DFT results

With PBE0-D3(BJ), we obtain for the gas-phase reaction Ga(acnac) → Ga + acnac (acnac: 4-methylamino-3-penten-2-onato) (remark: not checked against measurements) a BDE_298 of 390.5 kJ/mol and an entropy of reaction at 298 K and 1 bar of 149 J/(mol K).
Calculations on the gas-phase reaction SnF3 → SnF2 + F with ωB97M(2)//PBE0-D3(BJ) yield a BDE_298 of 250.4 kJ/mol.
With PBE0-D3(BJ), we obtain for the gas-phase reaction Fe(nacnac)3 → Fe(nacnac)2 + nacnac (nacnac: N,N'-dimethyl-2,4-pentanediiminato) (remark: not checked against measurements; the functionals disagree widely; a ground state's spin is unsure) a BDE_298 of 111.4 kJ/mol and an entropy of reaction at 298 K and 1 bar of 312 J/(mol K).
With CCSD(T)//PBE0-D3(BJ), we obtain for the gas-phase reaction BMeF2 → BMeF + F (remark: not checked against measurements) a BDE_298 of 718.4 kJ/mol.
With ωB97M(2)//PBE0-D3(BJ), we obtain for the gas-phase reaction Li(dmp) → Li + dmp (dmp: 3-dimethylaminopropyl) (remark: not checked against measurements) a BDE_298 of 241.0 kJ/mol.
With r2SCAN-D4//PBE0-D3(BJ), we obtain for the gas-phase reaction SnMe(NMe2)3 → SnMe(NMe2)2 + NMe2 (remark: not checked against measurements) a BDE_298 of 202.7 kJ/mol.
Calculations on the gas-phase reaction TaCl5(PH3) → TaCl5 + PH3 with r2SCAN-D4//PBE0-D3(BJ) (remark: not checked against measurements) yield a BDE_298 of 58.0 kJ/mol.
With ωB97M-V//PBE0-D3(BJ), we obtain for the gas-phase reaction AlH3 → AlH2 + H (remark: not checked against measurements) a BDE_298 of 359.7 kJ/mol, a reaction Gibbs free energy at 298 K and 1 bar of 324 kJ/mol, a reaction Gibbs free energy at 500 K and 1 bar of 299 kJ/mol and a reaction Gibbs free energy at 700 K and 1 bar of 273 kJ/mol.
With ωB97M(2)//PBE0-D3(BJ), we obtain for the gas-phase reaction HfCl3(OPh) → HfCl3 + OPh (remark: not checked against measurements) a BDE_298 of 444.2 kJ/mol.
With PBE0-D3(BJ), we obtain for the gas-phase reaction Mg(vinyl)Cl → MgCl + vinyl (remark: not checked against measurements) a BDE_298 of 280.3 kJ/mol and an entropy of reaction at 298 K and 1 bar of 148 J/(mol K).
With ωB97M(2)//PBE0-D3(BJ), we obtain for the gas-phase reaction RhCl(PF3)2 → Rh(PF3)2 + Cl (remark: not checked against measurements) a BDE_298 of 370.0 kJ/mol.
Calculations on the gas-phase reaction WI2 → WI + I with ωB97M(2)//PBE0-D3(BJ) yield a BDE_298 of 313.6 kJ/mol.
With PBE0-D3(BJ), we obtain for the gas-phase reaction GaBr2 → GaBr + Br (remark: not checked against measurements) a BDE_298 of 160.0 kJ/mol and an entropy of reaction at 298 K and 1 bar of 103 J/(mol K).
With CCSD(T)//PBE0-D3(BJ), we obtain for the gas-phase reaction Zn(acac)2(PH3) → Zn(acac)2 + PH3 (acac: acetylacetonato) (remark: not checked against measurements; a ligand is only loosely held) a BDE_298 of 11.7 kJ/mol.
With CCSD(T)//PBE0-D3(BJ), we obtain for the gas-phase reaction SiMe3(NEtMe) → SiMe3 + NEtMe (remark: not checked against measurements) a BDE_298 of 397.7 kJ/mol.
Calculations on the gas-phase reaction In(tfac) → In + tfac (tfac: trifluoroacetylacetonato) with ωB97M(2)//PBE0-D3(BJ) (remark: not checked against measurements; spin-orbit coupling is treated only roughly) yield a BDE_298 of 392.1 kJ/mol.
Calculations on the gas-phase reaction BH2(OMe) → BH2 + OMe with ωB97M(2)//PBE0-D3(BJ) (remark: not checked against measurements) yield a BDE_298 of 589.1 kJ/mol.
Calculations on the gas-phase reaction ScBr3 → ScBr2 + Br with PBE0-D3(BJ) (remark: not checked against measurements) yield a BDE_298 of 422.6 kJ/mol and an entropy of reaction at 298 K and 1 bar of 138 J/(mol K).
Calculations on the gas-phase reaction Ti(NMe2)3(OMe) → Ti(NMe2)3 + OMe with ωB97M(2)//PBE0-D3(BJ) (remark: not checked against measurements) yield a BDE_298 of 444.8 kJ/mol.
With ωB97M-V//PBE0-D3(BJ), we obtain for the gas-phase reaction SnF4(OMe2) → SnF4 + Me2O (remark: not checked against measurements) a BDE_298 of 88.1 kJ/mol, a reaction Gibbs free energy at 298 K and 1 bar of 44 kJ/mol, a reaction Gibbs free energy at 500 K and 1 bar of 13 kJ/mol and a reaction Gibbs free energy at 700 K and 1 bar of -18 kJ/mol.
Calculations on the gas-phase reaction Co(iPr-fmd)2 → Co(iPr-fmd) + iPr-fmd (iPr-fmd: N,N'-diisopropylformamidinato) with r2SCAN-D4//PBE0-D3(BJ) (remark: not checked against measurements) yield a BDE_298 of 388.7 kJ/mol.
Calculations on the gas-phase reaction PtCl2 → PtCl + Cl with r2SCAN-D4//PBE0-D3(BJ) (remark: not checked against measurements; spin-orbit coupling is treated only roughly; the program warned about an electronic state) yield a BDE_298 of 380.1 kJ/mol.
With CCSD(T)//PBE0-D3(BJ), we obtain for the gas-phase reaction Ga(CF3)Cl2 → Ga(CF3)Cl + Cl (remark: not checked against measurements) a BDE_298 of 412.2 kJ/mol.
Calculations on the gas-phase reaction SiMe3(NHtBu) → SiMe3 + NHtBu with PBE0-D3(BJ) (remark: not checked against measurements) yield a BDE_298 of 403.5 kJ/mol and an entropy of reaction at 298 K and 1 bar of 191 J/(mol K).